Simulation summary

crystal & case & functional & remark & result \\
\hline
amorphous In-Ga-Zn oxide (In:Ga:Zn = 1:3:6) & O atom (bonded to 2 In and 2 Zn at 1.97 to 2.12 Å), defect-free, quenched sample 6 & HSE06 on r2SCAN geometries & such values missed their lab check; a learned potential made the glass & ¹⁷O quadrupolar coupling constant C_Q -2.85 MHz \\
amorphous In-Ga-Zn oxide (In:Ga:Zn = 5:1:3) & O atom (of a hydroxyl; neighbours Zn at 2.10 Å (which has 5 O), In at 2.16 Å (6 O), In at 2.23 Å (5 O); H at 0.977 Å; 0.98 Å from the defect) at interstitial H (charge +1; as a hydroxyl; nearest metals Zn at 2.4 Å, Zn at 2.5 Å, Zn at 2.5 Å, In at 2.6 Å and In at 2.7 Å) & LAK on r2SCAN geometries & such values missed their lab check; a learned potential made the glass; the structure isn't a minimum in HSE06; includes a lasting rearrangement of the glass & ¹⁷O quadrupolar coupling constant C_Q -6.39 MHz; asymmetry η$_Q$ of the quadrupole coupling tensor 0.24 \\
amorphous Ga$_2$O$_3$ (a-Ga$_2$O$_3$) & O atom (bonded to 3 Ga; 3.97 Å from the defect) at an O vacancy (charge +2; the missing O was bonded to 4 Ga; nearest metals Ga at 2.1 Å, Ga at 2.2 Å, Ga at 2.3 Å, Ga at 2.5 Å and Ga at 3.4 Å) & HSE06 on r2SCAN geometries & such values missed their lab check; a learned potential made the glass & ¹⁷O quadrupolar coupling constant C_Q 4.81 MHz \\
amorphous In-Ga oxide (In:Ga = 1:5) & O atom (bonded to 3 Ga; 3.23 Å from the defect) at an O vacancy (charge 0; the missing O was bonded to 3 Ga; nearest metals Ga at 1.5 Å, Ga at 1.5 Å, Ga at 3.4 Å, Ga at 3.7 Å and Ga at 3.7 Å) & HSE06 on r2SCAN geometries & such values missed their lab check; a learned potential made the glass; includes a lasting rearrangement of the glass & ¹⁷O quadrupolar coupling constant C_Q 5.97 MHz \\